V_O–Cl complex near the o-HfO2(100)/a-SiO2 interface, in o-HfO2, 0.7 Å away from interface 1
functional: r²SCAN
remark: one site in one model; a lower state of another sort isn't counted; not checked against measurements
binding energy (positive if bound) relative to a free Cl atom (Fermi level at the VBM of orthorhombic HfO2): -0.10 eV
binding energy (positive if bound) relative to a free Cl atom (Fermi level at mid-gap of orthorhombic HfO2): 2.35 eV